First-principles data

RPBE//r²SCAN+rVV10 run on (110) face of W carrying half a monolayer of O adatoms in threefold hollows with 2×1 periodicity, following adsorptive uptake of 10.6 Cl per nm², reaction HCl(g) → Cl(surface) + 1/2 H2(g), 1.13 nm² cell (remark: r2SCAN+rVV10 missed its lab check; a rebuilt layer, which a real surface needn't reach) finished: average ΔE of reaction over the coverage range from zero to the present coverage = -0.18 eV
RPBE//r²SCAN+rVV10 run on Ge(111), with one Cl on each top Ge atom, after adsorbing 1.6 O per nm², reaction H2O(g) → O(surface) + H2(g), 1.25 nm² cell (remark: r2SCAN+rVV10 missed its lab check on metals; a rebuilt layer, which a real surface needn't reach) finished: average ΔE of reaction over the coverage range from zero to the present coverage = 1.07 eV
HSE06//r²SCAN+rVV10 run on initially bare rutile SnO2(110), after replacing 7.0 O per nm² by 2 F each, reaction O(surface) + F2(g) → 2 F(surface) + 1/2 O2(g), 1.29 nm² cell (remark: not checked against measurements; a rebuilt layer, which a real surface needn't reach; sensitive to the slab's thickness) finished: average ΔE of reaction over the coverage range from zero to the present coverage = -4.32 eV
RPBE//r²SCAN+rVV10 run on initially bare GaN(10-10) surface at HBr coverage of 2.0 nm⁻², reaction HBr(g) → HBr(surface, split or whole), 0.99 nm² cell (remark: not checked against measurements) finished: average ΔE of reaction over the coverage range from zero to the present coverage = -2.75 eV, mean reaction energy between 1.0 nm⁻² and this coverage = -2.91 eV